Simulation summary

## baddeleyite-type HfO2, Ti–N defect pair (Ti_Hf–N_i), charge 0, spin 1/2, about C1 symmetry, nucleus: O with 1 N at 1.32 Å, 1 Ti at 1.94 Å and 2 Hf at 2.54 to 2.81 Å, part of the defect, 1.32 Å from the atom with the most spin
r2SCAN on HSE06 geometries results
remark: this charge is never the stable one; in a test radical the isotropic part was over 25% off the all-electron value
isotropic part of the ¹⁷O hyperfine tensor: -47.1 MHz
anisotropic ¹⁷O hyperfine coupling constant b (A∥ = a + 2b): -59.8 MHz

## gas-phase ligand exchange Ni(tmeda)Cl2 + SiH3N(CH3)2 → Ni(N(CH3)2)(tmeda)Cl + SiH3Cl, tmeda: tetramethylethylenediamine
PW6B95-D3(BJ)//ωB97X-D3(BJ) results
remark: not checked against measurements
reaction enthalpy ΔHr (298 K): 106.8 kJ mol⁻¹

## ordered Hf0.5Zr0.5O2 in Pc, C–Mg defect pair (CO–MgHf), atomically ordered alloy, global-minimum geometry for each charge state q
DFT (r2SCAN) results
remark: the supercell may bias an open shell's anisotropy; not checked against measurements
lowest of the three principal elastic dipole components, charge -1, Fermi level pinned to the VBM (positive = lattice dilation): -1.9 eV
P2 (principal elastic dipole components ordered P1 ≤ P2 ≤ P3, positive = expansive), q = -1, EF = E_VBM: 10.8 eV
highest principal component of the elastic dipole tensor, P_max (charge state -1, Fermi level at the valence band maximum, positive for expansion of the host): 15.8 eV

## a 2-atom Co cluster on bare CoSi2(111), ending in a Si-Co-Si trilayer, lowest form found, unreacted with the surface
r2SCAN+rVV10 results
remark: this method missed its lab check; the flat form isn't level
cluster binding energy per atom vs. separated adatoms on the surface (positive = bound): -0.82 eV
E_detach (one atom to an isolated adatom): -1.64 eV
energy released per atom on forming the adsorbed cluster from free gas-phase atoms (positive if exothermic): 4.70 eV

## amorphous In-Zn oxide (In:Zn = 1:1), O atom (bonded to 2 In and 2 Zn at 1.94 to 2.30 Å), defect-free, quenched sample 6
HSE06 on r2SCAN geometries results
remark: such values missed their lab check; a learned potential made the glass
C_Q(¹⁷O): 1.72 MHz

## β-Si3N4(0001) surface with 6.0 NH2/nm² and 6.0 NH/nm², reaction N-InMe(NH2)* + NH3 → N-In(NH2)2* + CH4 (co-reactant's ligand exchange; following N-H* + InMe3 → N-InMe2* + CH4 and then N-InMe2* + NH3 → N-InMe(NH2)* + CH4; the grafted In is bonded to one N and two NH2 of the surface), cell area 1.50 nm²
r2SCAN+rVV10 results
remark: charges from the smooth valence density
transition-state Bader charge of the reacting indium atom: 1.71 e
transition-state Bader charge of the reacting carbon atom: -0.33 e
transition-state Bader charge of the reacting nitrogen atom: -1.36 e
transition-state Bader charge of the reacting hydrogen atom: 0.47 e

## (2×1)-reconstructed Si(100) carrying one F on every dimer atom, etch step (*Si)GeF3 → *SiF + GeF2(g) (GeF2 leaving; once the site has reacted with 2 F2; Ge in place of the reacting Si atom), 1.18 nm² supercell
transition-state theory on ωB97M-V//r2SCAN+rVV10 results
remark: r2SCAN+rVV10 missed its lab check on barriers
log10 of the rate coefficient for barrier crossing in s⁻¹ at 25 °C: -7.0
log10 of the rate coefficient for barrier crossing in s⁻¹ at 250 °C: 1.6
log10 of the rate coefficient for barrier crossing in s⁻¹ at 600 °C: 6.2

## aqueous conversion of [CuF3(H2O)3] (octahedral, triplet) to [CuF3(H2O)2] (square pyramidal, singlet), H₂O(l) used to balance the equation
LC-ωPBE-D3(BJ)/SMD//B3LYP-D4 with no outer waters results
remark: not checked against measurements
ΔG° at 25 °C: 8.3 kJ mol⁻¹

## a single Pb adatom on monolayer MoTe2
r2SCAN+rVV10 results
remark: this method missed its lab check on metal adatoms
energy of adsorption from the free atom (negative for stable adsorption): -1.130 eV

## m-O2Zr, Nb at the Zr position (NbZr), charge -1, spin 1, about C1 symmetry, nucleus: O with 3 Zr at 2.14 to 2.22 Å and 1 Nb at 2.27 Å, 2.27 Å from the atom with the most spin
DD-PBE0 on HSE06 geometries results
isotropic part of the ¹⁷O hyperfine tensor: 1.56 MHz
anisotropic ¹⁷O hyperfine coupling constant b (A∥ = a + 2b): 1.01 MHz
electric quadrupole interaction constant eQV_zz/h of O-17: -1.17 MHz
spin density integrated over the atom's Voronoi cell: 0.045 electrons

## 4H-CSi, B–Mg defect pair (BC–MgSi), 4H polytype, charge -2, spin 1/2, on the quasi-cubic site of C and the quasi-cubic site of Si, about C3v symmetry, nucleus: Si with 4 C at 1.89 to 1.91 Å, 2.89 Å from the atom with the most spin
hybrid DFT (HSE06) results
remark: the isotropic part lacks core polarization
²⁹Si principal hyperfine coupling constant (smallest in magnitude): -21.1 MHz
intermediate-magnitude principal value of the ²⁹Si hyperfine tensor: -21.1 MHz
²⁹Si A-tensor eigenvalue of greatest magnitude: -21.8 MHz

## near-interface Si vacancy in Si4O5N2/Si(001), 3.4 Å deep on the Si side of interface 1, 4 Si bonds at the site
hybrid DFT (HSE06) results
remark: one site in one model; this method missed its lab check
isotropic 29Si hyperfine parameter at the most spin-polarized atom in charge state -1: -325.0 MHz

## β-Ga2O3, F–vacancy defect pair (FO–VGa), Ga site with 4 O neighbours at a mean 1.84 Å and O site with 3 Ga neighbours at a mean 1.91 Å, magnetic moment 1 μ_B at q = -1 and 0 μ_B at q = -2, metastable configuration at q = -1
HISS results
remark: the host also self-traps holes; such values missed their lab check
PL FWHM (0 K, hole capture, initial charge -2): 0.58 eV

## α-quartz SiO2(10-10) with 7.6 vicinal silanols per nm², Al atom (in C2H6Al; bonded to 2 C, and to 2 O of the surface) of the adsorbed product of the step O-H* + AlMe3 → O-AlMe2* + CH4, coverage 0.76 per nm²
PBEsol ΔSCF on r2SCAN+rVV10 geometries results
remark: not checked against measurements; the product may have lower forms
Al 2p3/2 core-level shift vs. Al bonded to 3 C in gas-phase Al(CH3)3: -0.56 eV

## wurtzite GaN in P63mc, Mg on Ga's site next to Mn on Ga's site, charge +1, spin 1, about Cs symmetry, nucleus: Mg with 4 N at 2.02 to 2.14 Å, part of the defect, 3.19 Å from the atom with the most spin
r2SCAN on HSE06 geometries results
CQ(²⁵Mg): 9.80 MHz
spin density integrated over the atom's Voronoi cell: 0.005 electrons

## HfO4Si in I4_1/amd, F–vacancy defect pair (FO–VHf), charge 0, spin 1/2, about C1 symmetry, nucleus: Hf with 8 O at 2.11 to 2.27 Å, 4.17 Å from the atom with the most spin
r2SCAN on HSE06 geometries results
remark: this charge is never the stable one
spin density integrated over the atom's Voronoi cell: 0.000 electrons

## the reaction HCN* → CH* + N* on Mo/Si-terminated tetragonal MoSi2(110)
harmonic transition-state theory on rev-vdW-DF2 results
remark: this method missed its lab check on barriers
log10 of the rate constant of the forward reaction in s⁻¹ at 200 °C: -0.2
log10 of the rate constant of the forward reaction in s⁻¹ at 300 °C: 2.2
log10 of the rate constant of the forward reaction in s⁻¹ at 400 °C: 4.0
log10 of the reverse rate coefficient in s⁻¹ per surface site at 300 °C, for unit coverages of the reacting species: -9.0
log10 of the probability of reaction per surface impingement from the gas at 300 °C: 0.0

## the reaction Zr(CH3O)(MeCp)2(CH3)* → Zr(CH3O)(MeCp)(CH3)* + (MeCp)* on Si-terminated ZrSi2(021) (axes c < a < b)
harmonic transition-state theory on r2SCAN+rVV10//rev-vdW-DF2 results
remark: the same calculation in rev-vdW-DF2 missed its lab check on barriers; the saddle is mainly another motion than the bond's breaking
log10 of the rate constant of the forward reaction in s⁻¹ at 200 °C: -8.0
log10 of the rate constant of the forward reaction in s⁻¹ at 300 °C: -4.6
log10 of the rate constant of the forward reaction in s⁻¹ at 400 °C: -2.2
log10 of the reverse rate coefficient in s⁻¹ per surface site at 300 °C, for unit coverages of the reacting species: -10.2
log10 of the probability of reaction per surface impingement from the gas at 300 °C: -10.4

## N5Ta4 in I4/m, W at the Ta position (WTa)
optB86b-vdW on r2SCAN geometries results
remark: not checked against measurements
solution energy of W relative to bulk W and bulk Ta: 2.11 eV

## a-InGaZnO4 terminated by OH at an areal density of 6.9 nm⁻², band of the antisymmetric C-H stretch of CH3 bonded to Si (the higher in wavenumber of 2 such; 3 modes per cell) at the reacting site after the step O-H* + O-SiMe2(NMe2)* → (O)2SiMe2* + HNMe2 (earlier: SiMe2(NMe2)2 binds at O-H and loses NMe2 as HNMe2), 1.2 nm² surface cell
r2SCAN+rVV10 results
remark: such values missed their lab check in r2SCAN+rVV10; one small patch, and a learned potential made the glass; the product may have lower forms
harmonic freq. (intensity-weighted avg.): 3101 cm⁻¹
Morse-corrected vibrational frequency: 2974 cm⁻¹
harmonic frequency with H replaced by D: 2293 cm⁻¹

## c-BN, interstitial Si (Si_i) diffusion, path: the lowest for long-range travel, charge +2
DFT (PBEsol) results
remark: not checked against measurements
migration barrier: 3.89 eV

## amorphous multicomponent oxide with In, Ga and Zn cations in a mole ratio of 1:4:1, O atom (bonded to 2 In and 2 Ga; to 1 In and 2 Ga without the defect; 3.33 Å from the defect) at an O vacancy holding one H (charge +1; as H on metal; the missing O was bonded to 1 In, 2 Ga and 1 Zn; nearest metals Ga at 1.8 Å, In at 2.3 Å, Ga at 2.8 Å, Zn at 2.9 Å and Zn at 3.2 Å)
DFT (r2SCAN) results
remark: not checked against measurements; a learned potential made the glass; without the cell's charged background, about 0.2 eV higher per unit of positive charge; with the core hole its sign may differ
O 1s XPS binding energy shift (initial-state approximation) referenced to the mean of all O sites in the defect-free film: -0.04 eV
O 1s BE shift (initial state only, same atom, defective minus pristine): 0.45 eV

## amorphous InGaO_x (In/Ga = 1/2), O atom (of a hydroxyl; neighbours Ga at 1.87 Å (which has 4 O), Ga at 1.96 Å (6 O); H at 0.976 Å; 0.98 Å from the defect) at interstitial H (charge +1; as a hydroxyl; nearest metals Ga at 2.4 Å, Ga at 2.5 Å, In at 3.0 Å, Ga at 3.2 Å and Ga at 3.3 Å), broadened by 1 eV, energy scale aligned to the experimental peak of ZnO
r2SCAN with half a core hole results
remark: such values missed their lab check; a learned potential made the glass; includes a lasting rearrangement of the glass
rising-edge energy at 0.25 Mb in the O K-edge absorption spectrum: 534.88 eV
O K-edge XAS centroid (528–548 eV): 540.51 eV
O K-edge XAS peak position (1st of 2 peaks): 536.5 eV
position of the 2nd of 2 oxygen K-edge absorption peaks: 539.3 eV

## clean (110) surface of tantalum, surface Ta atom (bonded to H and 10 Ta; level with the adsorbate-free surface's top heavy atom; one of 2 alike) beside the adsorbed product of the step SiH4 → SiH3* + H*, areal coverage of 0.81 per square nanometer
r2SCAN on r2SCAN+rVV10 geometries results
remark: the product may have lower forms
ground-state partial charge on Ta from Bader analysis: 0.09 e
final-state partial charge on Ta from Bader analysis, including the charge of the core hole: -0.62 e
spread of the Ta 4f7/2 initial-state shifts across like atoms (highest minus lowest): 0.25 eV

## the gas-phase reaction Ni(CO)3(CNMe) → Ni(CO)3 + CNMe, CNMe: methyl isocyanide
a collision-limit estimate on r2SCAN-D4//PBE0-D3(BJ) results
remark: not checked against measurements
log10 of the upper limit to the high-pressure-limit rate constant (s⁻¹) at 200 °C: 1.2

## amorphous Ga-Zn oxide (Ga:Zn = 2:1), O atom (bonded to 2 Ga and 1 Zn at 1.81 to 1.92 Å), defect-free, quenched sample 5
HSE06 on r2SCAN geometries results
remark: such values missed their lab check; a learned potential made the glass
C_Q(¹⁷O): 5.52 MHz

## chlorine adatom on chlorine-precovered ruthenium (0001) (5.9 × 10¹⁴ preadsorbed atoms/cm²), supercell area of 1.02 nm²
optB88-vdW//rev-vdW-DF2 results
remark: the same calculation in rev-vdW-DF2 missed its lab check on clean surfaces
adsorption energy, with more negative values meaning stronger binding: -3.39 eV
coverage-induced change in adsorption energy from the clean surface (positive if weaker): 0.54 eV

## NV in P-6m2, Ir diffusion via vacancies, occupying the V lattice site, associated with a missing V atom
DFT (r2SCAN) results
remark: not checked against measurements; activation energies built on it missed their lab check
migration energy along [001]: 3.04 eV
upper bound on the migration barrier for three-dimensional diffusion: 3.30 eV
peak energy of the highest impurity–vacancy exchange step, measured from the most strongly bound impurity–vacancy pair: 0.88 eV

## As2Se3 in non-crystalline form, reaction As-As + HF → As-F + H-As of one molecule with one As-As bond, at one 2.57 Å bond picked for a low transition state, with the attacked As bonded to 2 Se and 1 As, and the leaving As to 2 Se and 1 As at angles of 93° and 104° to the bond, at the transition state
r2SCAN+rVV10 results
remark: a learned potential made the glass; other bonds change too; the highest of 2 saddles
QTAIM charge of the attacked As center: 0.54 e
net Bader charge on the departing As: 0.09 e
Bader charge on the F atom of the molecule: -0.82 e
Bader charge on the transferred H atom: 0.67 e

## CH3CH2C(ads) → CH3CHC(ads) + H(ads) on the Rh(100) surface
harmonic transition-state theory on rev-vdW-DF2 results
remark: this method missed its lab check on barriers
log10 of the rate constant of the forward reaction in s⁻¹ at 200 °C: 7.7
log10 of the rate constant of the forward reaction in s⁻¹ at 300 °C: 8.6
log10 of the rate constant of the forward reaction in s⁻¹ at 400 °C: 9.3
log10 of the reverse rate coefficient in s⁻¹ per surface site at 300 °C, for unit coverages of the reacting species: 7.8

## reaction Hf(cyclo[CCHCHCHCH])(CH3)2(Cp)* → Hf(CH3)2(Cp)* + cyclo[CCHCHCHCH]* on Si-terminated HfSi(210) (axes b < c < a)
harmonic transition-state theory on r2SCAN+rVV10//rev-vdW-DF2 results
remark: the same calculation in rev-vdW-DF2 missed its lab check on barriers; an adsorbate's ring lies on the surface, and has nearly left its metal
log10 of the rate constant of the forward reaction in s⁻¹ at 200 °C: 2.8
log10 of the rate constant of the forward reaction in s⁻¹ at 300 °C: 4.7
log10 of the rate constant of the forward reaction in s⁻¹ at 400 °C: 6.0

## rock salt GaN with P on 2.08% of the anion sites, unstrained Ga48PN47 supercell
r2SCAN+rVV10 results
mean Bader net atomic charge on gallium: 1.75 e
mean Bader net atomic charge on nitrogen: -1.76 e
mean Bader net atomic charge on phosphorus: -1.18 e